Simulation summary

Formula & System & Functional & Remark & Binding energy (positive if bound) relative to interstitial F 3.3 Å into the amorphous Si2N2O (Fermi level at the VBM of Si) [eV] & Binding energy (positive if bound) relative to interstitial F 3.3 Å into the amorphous Si2N2O (Fermi level at mid-gap of Si) [eV] & Binding energy (positive if bound) relative to interstitial F 3.3 Å into the amorphous Si2N2O (Fermi level at the CBM of Si) [eV] \\
\hline
F-decorated N dangling bond at an Si–N–Si site close to the Si$_2$N$_2$O-on-Si(001) interface & depth in a-Si$_2$N$_2$O = 3.2 Å, relative to interface 2 & HSE06 & one site in one model; the site was built around H, so may be tight; a lower structure may be missing; not checked against measurements & 0.67 & -0.45 & -1.58 \\